Calculated properties

[r2SCAN+rVV10] α-Al2O3(0001) hydroxylated to 15.3 bridging OH/nm², reaction O-H* + GeH4 → O-GeH3* + H2 (first ligand exchange), calculated in a cell of 1.37 square nanometers: H–H separation in the transition state (bond formed in the reaction) = 1.62 Å, saddle-point distance R(Ge···O) of the bond formed in the reaction = 1.92 Å, saddle-point distance R(O···H) of the bond broken in the reaction = 0.99 Å, saddle-point distance R(Ge···H) of the bond broken in the reaction = 1.72 Å, TS imaginary frequency (lower bound) = 237 1/cm